DFT results

Task: estimate the GGA-PBE result for MgZnTe2 (space group Cm) (Cm order with 54% unlike pairs).
Answer: calculated density 4.500 g/cc, mean nearest-neighbour (NN) spacing 2.711 Å, unit-cell edge length a 15.52 Å, b-axis lattice constant 8.964 Å, cell length c 7.757 Å and interaxial angle β in the conventional cell 109.3 deg

Task: estimate the GGA-PBE result for Co2HgTm2 (space group P4/mbm).
Answer: average volume per atom 19.1 A^3/atom

Q: What does r²SCAN give for BaSrZr2O6 (space group P4/mmm) (+3% biaxial strain in the (001) plane)?
A: The direction-averaged in-plane stress σip (positive for tension) is 9.568 GPa.

Q: What does LDA give for AlCo6Nb (space group P4/mmm) (remark: doubtful)?
A: The E_form is -0.27 eV atom⁻¹.